[r²SCAN+SOC] BiCu, 2D sheet: density of states N(E) averaged over approximately EF ± 0.4 eV = 0.273 states/eV per atom
[GGA-PBEsol] Zn2Hg2MgTe5 (R3m), (11-20) facet, 8.9 Å thin film: VBM depth below vacuum = 5.21 eV
[WC] Cd6Fe (Cmcm): calculated Eg = 0.00 eV
[r²SCAN] Mn2VB4 (P1): magnetic moment = 0.69 μB per atom
[DFT-LDA] Ga5PtRh4 (P4/mmm), (110) facet, 6.2 Å thin film: work function φ = 4.90 eV
[GGA-PBEsol] B19 PdTi (Pmma), (100) facet, 13.6 Å thin film: ⟨dNN⟩ = 2.660 Å, slab thickness d between the centres of the outermost atoms = 11.24 Å, shortest interatomic distance d_min = 2.614 Å
[SOGGA] Zn2Ni9Sb (P4/mmm), neutral vacant nickel site (site 2 of 4), 48-atom supercell, elemental reference states (remark: doubtful: it includes the strain energy of another functional's geometry): formation energy = 1.63 eV
[HSE] PdRb2F2Cl2 (Cmmm): calculated max. energy gap near EF = 3.500 eV, calculated energy gap between occupied and unoccupied states = 3.500 eV
[DFT-LDA] Sn3P4 (R-3m), neutral phosphorus antisite on the tin site (3-fold site), supercell size: 28 atoms: density of states N(E) averaged over approximately EF ± 0.4 eV = 0.320 states/eV per atom
[DFT-LDA] D022 Pd3Nb (I4/mmm), substitutional tantalum impurity at the niobium site, 1 in every 9 substituted (remark: doubtful: it includes the strain energy of another functional's geometry): energy of substitution = -0.25 eV
[r²SCAN] In2AlB3P3Sb3 (P31m): average electron effective mass = 0.27 mₑ
[rev-vdW-DF2] MoNb3 (P4/mmm): density of states N(E) averaged over approximately EF ± 0.4 eV = 1.114 states/eV per atom
[HSE] PtTiS2Se2 (Pm): calculated max. energy gap near EF = 1.074 eV, calculated energy gap between occupied and unoccupied states = 1.074 eV
[GGA-PBEsol] NbNiGe2 (P4/nmm): magnetic moment = 0.08 μB per atom
[TASK] PbC2N2S2 (C2/c), neutral N-on-S antisite, 28-atom cell: total spin moment per cell = 1.001 Bohr magnetons, largest atomic spin magnetic moment = 0.424 Bohr magnetons
[r²SCAN] Y3FeAl3Sn2 (P-62m), neutral Fe-on-Sn antisite, 27-atom cell, from the pure elements (remark: doubtful: the cells may be in different spin or electronic states, so their differences needn't come from the stated change): formation energy = 2.16 eV